A P-for-O substitution in La5Sn3O (space group P63/mcm, hexagonal) (site fraction 1/4) was studied in DFT (LDA) (remark: doubtful: it includes the strain energy of another functional's geometry), where its substitution energy equals 3.52 eV.
A Ga-for-Ge substitution in Sr2Pt3Al4Ge (space group P-4m2, tetragonal) (site fraction 1/4) was studied in DFT-r2SCAN (remark: doubtful), where its substitution energy equals -0.14 eV.
A Pt-for-Pd substitution (site 2 of 4) in Pd9Au2Zn (space group P4/mmm, tetragonal) (site fraction 1/36) was studied in DFT-HSE06 (remark: doubtful: it includes the strain energy of another functional's geometry), where its substitution energy equals 0.14 eV.
Within DFT (LDA), Te substituting for S (next to 2 Sn and 1 Zr) in ZrTiSn2S8 (space group P2/m) (1 in 16) is found to have a substitution energy of 0.96 eV.
An As-for-O substitution in reidite (ZrSiO4) (space group I41/a, tetragonal) (site fraction 1/16) was studied in DFT-r2SCAN, where its substitution energy equals 9.38 eV.
An I-for-S substitution (next to 2 Hg, 1 Mg and 1 Zn) in ordered Mg0.4Hg0.4Zn0.2S (space group Cm, monoclinic) (site fraction 1/15) was studied in vdW-DF3-opt1 (remark: doubtful: it includes the strain energy of another functional's geometry), where its substitution energy equals 0.99 eV.
K substituting for La in LaYIn6 (space group P4/mmm) (1 in 4) was studied in DFT-r2SCAN, where its substitution energy equals 2.42 eV.
A Br-for-O substitution in HfGeO4 (space group I41/a, tetragonal) (site fraction 1/16) was studied in BEEF-vdW, where its substitution energy equals 6.54 eV.
A Ca-for-Y substitution (site 2 of 2) in Y3ScPt12 (space group P4/mmm, tetragonal) (site fraction 1/6) was studied in vdW-DF2 (remark: doubtful: it includes the strain energy of another functional's geometry), where its substitution energy equals 1.23 eV.
A Pt substitutional (site 2 of 2) in Au (space group C2/m, monoclinic) (site fraction 1/27) was studied in DFT-PBEsol, where its substitution energy equals 0.12 eV.
Zr substituting for Bi in YBiO3 (space group C2/c) (1 in 8) was studied in SOGGA (remark: doubtful: it includes the strain energy of another functional's geometry), where its substitution energy equals -4.44 eV.
B substituting for C (next to 2 Hf and 4 V) in Hf2VC3 (space group I4/mmm) (1 in 15) was studied in r2SCAN+SOC (remark: doubtful: it includes the strain energy of another functional's geometry), where its substitution energy equals 0.18 eV.